First-principles data

| crystal | system | method | remark | valence band maximum relative to the vacuum above (at Γ) [eV] | share of the valence band maximum on layer 1 from the bottom [%] | share of the valence band maximum on layer 2 from the bottom [%] | conduction band minimum relative to the vacuum above (at M) [eV] | share of the conduction band minimum on layer 1 from the bottom [%] | share of the conduction band minimum on layer 2 from the bottom [%] |
|---|---|---|---|---|---|---|---|---|---|
| bilayer of SnSSe (Se-Sn-S from the bottom) on SnSSe (S-Sn-Se from the bottom) in AbC AbC stacking | stacking listed bottom to top, anions in uppercase | rev-vdW-DF2 with spin-orbit coupling | not checked against measurements | -6.316 | 50 | 50 | -5.699 | 50 | 50 |